{"compound": "Na2HgO2", "space_group": "I4/mmm", "method": "r2SCANh", "enthalpy of formation [eV per atom]": -1.19}
{"compound": "Ca2Mn2CoSi3", "space_group": "P4/nmm", "method": "r2SCAN", "average volume per atom [Å³/atom]": 17.8}
{"compound": "Na2ZnS2", "space_group": "Ibam", "method": "r2SCAN+rVV10", "magnetic moment [Bohr magnetons per atom]": 0.00}
{"compound": "HfRh3C", "space_group": "Pm-3m", "method": "r2SCAN", "enthalpy of formation [eV per atom]": -0.36}
{"compound": "CaMgAlF7", "space_group": "Imma", "method": "r2SCAN", "magnetic moment [Bohr magnetons per atom]": 0.00}
{"compound": "CaNi4Mn3O8", "space_group": "R-3m", "method": "r2SCAN", "highest magnetic moment on any atom [μB]": 4.11, "magnetisation μ0M [T]": 0.36, "energetic preference for ferromagnetism over the lowest-lying alternative ordering [meV per magnetic atom]": -117}
{"compound": "antifluorite K2ReCl6", "space_group": "Fm-3m", "method": "r2SCAN+rVV10", "density [g/cm^3]": 3.45, "decomposition energy (negative if stable) [meV/atom]": -108, "cohesive energy [eV per atom]": 3.60, "measured": "density 3.34 g/cm³"}
{"compound": "CoRhIn2", "space_group": "P4/mmm", "method": "PBE", "average volume per atom [Å³/atom]": 16.2}
{"compound": "BiCoAsO6", "space_group": "C2", "method": "r2SCAN", "enthalpy of formation [eV per atom]": -1.30}
{"compound": "LiBC3", "space_group": "Pmm2", "method": "r2SCAN", "enthalpy of formation [eV per atom]": -0.19}
{"compound": "Lu2S3", "space_group": "Pnma", "method": "PBE", "enthalpy of formation [eV per atom]": -1.98}
{"compound": "GdHg4Cd3", "space_group": "Im-3m", "method": "r2SCAN", "average volume per atom [Å³/atom]": 23.7}
{"compound": "FeCrVO7", "space_group": "R3", "method": "r2SCAN+U", "average volume per atom [Å³/atom]": 16.3}
{"compound": "BaSrSiO4", "space_group": "Pnma", "method": "r2SCAN", "magnetic moment [Bohr magnetons per atom]": 0.00}
{"compound": "Rb3V2F9", "space_group": "R3m", "method": "r2SCAN+U", "highest magnetic moment on any atom [μB]": 1.49, "magnetisation μ0M [T]": 0.00, "energetic preference for ferromagnetism over the lowest-lying alternative ordering [meV per magnetic atom]": -3}
{"compound": "FeRhO3", "space_group": "P63/mmc", "method": "r2SCAN+U", "highest magnetic moment on any atom [μB]": 3.71, "magnetisation μ0M [T]": 0.00, "energetic preference for ferromagnetism over the lowest-lying alternative ordering [meV per magnetic atom]": -262}
{"compound": "K2NaNi3O6", "space_group": "P2/m", "method": "r2SCAN+U", "magnetic moment [Bohr magnetons per atom]": 0.00}
{"compound": "CrNi8Ga", "space_group": "P4/m", "method": "r2SCAN+rVV10", "magnetic moment [Bohr magnetons per atom]": 0.59}
{"compound": "Li4CuCl5", "space_group": "C2/m", "method": "PBEsol", "average volume per atom [Å³/atom]": 16.1}
{"compound": "Rb2Hg5S6", "space_group": "F222", "method": "r2SCAN", "theoretical energy gap [eV]": 2.20}
{"compound": "YCo2B2", "space_group": "I4/mmm", "method": "r2SCAN", "G [GPa]": 115, "modulus of elasticity [GPa]": 276}
{"compound": "Tl6SnI10", "space_group": "P-31c", "method": "HSE06", "theoretical energy gap [eV]": 1.23}
{"compound": "BaCo5Sb3", "space_group": "Cmcm", "method": "r2SCAN", "density [g/cm^3]": 7.84, "decomposition energy (negative if stable) [meV/atom]": 226, "cohesive energy [eV per atom]": 3.80, "Fermi-level density of states [per eV per atom]": 0.47}
{"compound": "chalcopyrite LiGaTe2", "method": "HSE06", "theoretical energy gap [eV]": 2.51, "measured": "band gap 2.41 eV (chalcopyrite, single crystal, 298 K)"}